With optB88-vdW//rev-vdW-DF2, we obtain for the reaction CH3CH2CH2CH* → CH3CH2CH2C* + H* on Si-terminated hexagonal MoSi2(10-11) (remark: not checked against measurements) a reaction energy relative to isolated adsorbed species, without coadsorbate interactions of 0.16 eV.